First-principles data

With r2SCAN, we obtain for the (100) surface of BaAl4 (I4/mmm) (11.3 Å film) a surface energy per unit area of 0.8 J/m^2.